{"compound": "dissociation step CO(a) → C(a) + O(a) on Rh(211) with a pre-existing adlayer of 5.6 C atoms per nm²", "system": "surface cell area 1.07 nm²", "method": "harmonic transition-state theory on r²SCAN+rVV10//rev-vdW-DF2", "remark": "the same calculation in rev-vdW-DF2 missed its lab check on clean surfaces' barriers; the surface itself rearranges; the layer has a lower arrangement that the search missed; the layer rearranges into a lower form than its reference; the slab's lower magnetic state isn't used", "log10 of the forward rate constant in s⁻¹ at 200 °C": -16.9, "log10 of the forward rate constant in s⁻¹ at 300 °C": -11.9, "log10 of the forward rate constant in s⁻¹ at 400 °C": -8.4, "log10 of the reverse rate constant in s⁻¹ at 300 °C, per site at unit coverages": -1.2}
{"compound": "reaction RuO(cymene)* → Ru(cymene)* + O* on Ru(10-15) precovered with 8.9 O per nm²", "system": "1.69 nm² cell, cymene: p-cymene", "method": "harmonic transition-state theory on optB88-vdW//rev-vdW-DF2", "remark": "the same calculation in rev-vdW-DF2 missed its lab check on clean surfaces' barriers; the layer rearranges into a higher form than its reference, and a lower one may exist; the layer has a lower arrangement that the search missed; the search may have missed a lower arrangement of the layer", "log10 of the forward rate constant in s⁻¹ at 200 °C": 10.6, "log10 of the forward rate constant in s⁻¹ at 300 °C": 11.0, "log10 of the forward rate constant in s⁻¹ at 400 °C": 11.2}
{"compound": "the reaction CH3CH(CH3)OH* → CH3CH(CH2)OH* + H* on Ir(111) precovered with 2.9 CH2CHCH2 per nm²", "system": "1.03 nm² cell", "method": "harmonic transition-state theory on RPBE//rev-vdW-DF2", "remark": "the layer rearranges into a higher form than its reference, and a lower one may exist; may be too fast, as any rise to the separated fragments isn't counted; the reactant is unbound in this method, so this means little", "log10 of the forward rate constant in s⁻¹ at 200 °C": 1.3, "log10 of the forward rate constant in s⁻¹ at 300 °C": 3.2, "log10 of the forward rate constant in s⁻¹ at 400 °C": 4.5}